## Ir₄MgSc (space group No. 216), +1% uniaxial strain along [111]
LDA (VWN) results
theoretical band gap: 0.0 eV

## Se₃Sn (space group No. 129)
HSE06 results
theoretical band gap: 0.0 eV

## AlCoMg₂ (space group No. 194)
HSE12 results
theoretical band gap: 0.0 eV

## dhcp Co (space group P63/mmc), no spin
LDA results
theoretical band gap: 0.0 eV
measured: Co (phase not stated): band gap = 0 eV (a metal, no gap)